Calculated properties

r2SCAN meta-GGA predicts that GaPd4La2Sb3 (space group P-4m2) has an electrons per atom (filled shells, La 5d) of 2.1, a band centre from the Fermi level (filled shells, La 5d) of -2.38 eV, an electrons per atom (filled shells, La 4f) of 0.2, a band centre from the Fermi level (filled shells, La 4f) of -1.73 eV, an electrons per atom (filled shells, Pd 4d) of 9.3 and a band centre from the Fermi level (filled shells, Pd 4d) of -3.49 eV.
r2SCAN meta-GGA gives GaPd2Ba2 (space group Fdd2) an electrons per atom (filled shells, Ga 4p) of 2.7 and a band centre from the Fermi level (filled shells, Ga 4p) of -1.85 eV.